DFT results

| crystal | space group | case | functional | calculated minimum direct band gap [eV] |
|---|---|---|---|---|
| In$_2$PbCl$_2$Br$_2$ | C2/m, No. 12 | +1.2% biaxial strain in the (001) plane | MS1 | 2.025 |